We ran DD-r2SCANH with spin-orbit coupling on SiSeS in I4₁22 and found that its calculated band gap is 3.4 eV.
When WTe in P63/m is calculated with r2SCAN+rVV10, the volume is 27 Å³ per atom.
We ran r2SCAN+rVV10 on NaSbSe2 in C2/c and found that its density-of-states mass of the holes is 0.331 mₑ, its holes' distance to the next band at their edge is 0.75 eV and its mean mass of the heavier carrier is 0.29 mₑ.
We ran PBEsol on InBi in P4/nmm and found that its phonon-limited resistivity at 300 K along the best direction is 22.53 μΩ cm, its ratio of the highest to the lowest resistivity by direction is 1.78 and its resistivity at 300 K of a square wire 8 nm wide is 38.2 μΩ cm.
When β-Sn₂P₂O₇ in P1̄ is calculated with r2SCAN with independent particles and HSE06's gap, where absorption reaches 1 per μm (remark: by direct transitions alone, 0.34 eV above the indirect gap), the photon energy at which absorption reaches 1 per μm is 4.79 eV.
We ran linear response in PBEsol on Pd₂BaP₂ in P4/mmm and found that its electron-phonon coupling λ is 0.36.
When RhInAg₂F₈ in Cm is calculated with HSE06, the calculated least direct gap is 2.09 eV.
When CdAg₂TeI₂ in Imm2 is calculated with r2SCAN+rVV10, the hole mass in the heaviest direction is 2.13 mₑ, the holes' distance to the next band at their edge is 0.06 eV, the electrons' least distance to the next band, among the states near their edge is 2.04 eV, the holes' least distance to the next band, among the states near their edge is 0.00 eV, the distance from the electrons' edge to the other spin's is 0.00 eV and the distance from the holes' edge to the other spin's is 0.00 eV.
We ran r2SCAN+rVV10 on Rb2PdI6 in I4/mmm and found that its lowest optical vibration at Γ is 24 cm⁻¹ and its highest vibration at Γ, with the longitudinal shift is 211 cm⁻¹.
We ran r²SCAN on Nb₂CaO₄ in Pbcm and found that its mean electron mass is 1.23 electron masses.
When MoZnN₂ in P6₃/mmc (temperature: 300) is calculated with self-consistent phonons (a learned potential corrected by r2SCAN, on DFT's structure as the potential relaxed it when warm), the lowest static frequency in the superlattice at 300 K by SCPH in a potential corrected to r2SCAN is 31 cm⁻¹, the static frequency of the softest mode that doubles the cell at 300 K by SCPH in a potential corrected to r2SCAN is 31 cm⁻¹, the static frequency of the lowest optical mode at Γ at 300 K by SCPH in a potential corrected to r2SCAN is 49 cm⁻¹, the anharmonicity σ at 300 K by SCPH in a potential corrected to r2SCAN is 0.16, the volume at 300 K by SCPH in a potential corrected to r2SCAN is 9.97 Å³ per atom and the vibrational free energy at 300 K by SCPH in a potential corrected to r2SCAN is 46.6 meV per atom.
We ran r2SCAN+rVV10 on InTeI in P2₁/c and found that its net moment is 0.0 μB per atom.